r2SCAN+rVV10 predicts that a (112̄0) slab of rhombohedral SiB₆CP₆ (R3m) has a surface energy of 2.33 J/m2.
r2SCAN gives the (310) surface of half-Heusler LiGaSn (F-43m) a surface energy of 0.87 J/m2.
r2SCAN predicts that the (211) surface of Ni3IrN (Pm-3m) has a surface energy of 2.11 J/m2.
r2SCAN predicts that the (310) surface of Sm3Ni3Sb4 (I-43d) (no spin) has a surface energy of 1.10 J/m2.